At the r2SCAN meta-GGA level, a neutral niobium-on-molybdenum antisite defect (Nb(Mo)) (8-fold site) in Nb5Mo4Al (space group P4/mmm) (40-atom cell) shows a mean outward NN displacement Δr around the defect of 0.024 angstrom and a maximum host-atom displacement of 0.025 angstrom.
According to r2SCAN meta-GGA, Zr3Si2Ge (space group C2/c) has a mean nearest-neighbour (NN) distance of silicon for a coordination number of 9 of 2.734 angstrom and a mean nearest-neighbour (NN) distance of germanium for a coordination number of 9 of 2.750 angstrom.
According to r2SCAN meta-GGA, CdHg2Te3 (space group Cc) has an a of 8.044 angstrom, a b-axis lattice constant of 13.93 angstrom, a cell length c of 8.048 angstrom, a volumetric mass density of 7.006 g/cm3, a mean nearest-neighbor separation of 2.841 angstrom and an interaxial angle β in the conventional cell of 109.5 degrees.
According to PET-OMat-S (machine-learned potential), the (100) surface of Zn5S2Te3 (space group I-4m2) (8.2 Å film) has a specific surface energy of 0.24 J/m^2.
According to r2SCAN+D3(BJ), a sheet of Ag2RhCl6 (space group R-3) (1 layer) has an E_vac − EF of 6.99 eV.
According to r2SCAN meta-GGA, Mg3La2Co2(100) (space group C2/m) (9.9 Å film) has an E_vac − EF of 2.98 eV.
At the MS-PBEl level, Pd2TeSe2S(100) (space group P2_1) (18.3 Å film) shows an E_vac − EF of 4.28 eV.
According to r2SCAN meta-GGA, the (100) surface of SrCaAg (space group I4mm) (5.7 Å film) has an E_vac − EF of 3.04 eV.